C$_{4}$H$_{4}$CdN$_{10}$ [No. 60]
functional: r2SCAN+rVV10
avg. Bader charge (Cd): 1.30 e
avg. Bader charge (C): 1.55 e
avg. Bader charge (N): -0.94 e
avg. Bader charge (H): 0.46 e

ScNi$_{5}$ [No. 65]
functional: DFT (r2SCAN)
avg. Bader charge (Sc): 1.51 e
avg. Bader charge (Ni): -0.30 e

CaMg$_{2}$CrN$_{4}$ [No. 31]
functional: DFT (r2SCAN)
elastic stiffness C44: 46.1 GPa
elastic stiffness C55: 72.6 GPa
elastic stiffness C66: 65.4 GPa

YPd$_{2}$Zn$_{2}$ [No. 11]
functional: DFT (r2SCAN)
elastic stiffness C44: 26.0 GPa
elastic stiffness C55: 23.0 GPa
elastic stiffness C66: 19.3 GPa
elastic stiffness C15: -4.2 GPa
elastic stiffness C25: 13.2 GPa
elastic stiffness C35: -10.2 GPa

BaMg2PtGa [P4/mmm]
functional: DFT (r2SCAN)
net magnetization: 0.18 μB/atom

Cm$_{5}$Tc$_{2}$O$_{12}$ [No. 12]
functional: DFT (r2SCAN)
electron mass parallel to the b-axis: 18 mₑ
effective electron mass at 6° to the a* axis: 38 mₑ

Tl$_{2}$Mn$_{2}$SbSe$_{6}$ [No. 12]
functional: r2SCAN+rVV10
computed energy gap including spin-orbit interaction: 0.00 eV

Cs$_{2}$BaZnBi$_{2}$ [No. 26]
functional: r2SCAN+rVV10
avg. Bader charge (Cs): 0.64 e
avg. Bader charge (Ba): 1.30 e
avg. Bader charge (Zn): 0.08 e
avg. Bader charge (Bi): -1.33 e

sodium sulfate-II
functional: DFT (r2SCAN)
number of electrons in occupied 3p states per S atom: 1.2
barycentre of the filled part of the S 3p band referenced to the valence band edge E$_{v}$: -5.89 eV
number of electrons in occupied 2p states per O atom: 5.0
barycentre of the filled part of the O 2p band referenced to the valence band edge E$_{v}$: -2.55 eV

Ag$_{3}$Mn(PO$_{4}$)$_{2}$ [No. 2]
functional: r2SCAN+U
m$_{e}$* (DOS): 12 mₑ
N$_{c}$ at 300 K: 1e+21 cm⁻³
spacing of the two lowest conduction bands in the spin channel of the CBM: 0.72 eV
hole effective mass: 3.2 mₑ
hole density-of-states effective mass: 4.3 mₑ
effective density of states for holes at T = 300 K: 2.2e+20 cm⁻³

LaCoAl$_{2}$ [No. 63]
functional: DFT (r2SCAN)
bare conduction-electron plasma energy E$_{p}$: 3.39 eV
smallest eigenvalue of the unscreened plasma frequency tensor: 3.11 eV
lowest plasmon excitation energy: 14.30 eV
solar absorptivity of the opaque material: 44 %
VLT (10 nm film): 24 %
hyperbolic bandwidth: 0.00 eV

Ba$_{3}$Sb$_{2}$ (tribarium diantimonide) [No. 164]
functional: r2SCAN+rVV10
V$_{zz}$ at the Sb nucleus: -0.54 ×10²¹ V/m²
asymmetry parameter of the electric field gradient at Sb: 0.00
magnitude of C$_{Q}$(Sb): 7.11 MHz
position of the highest-frequency peak in the antimony NQR spectrum: 2.13 MHz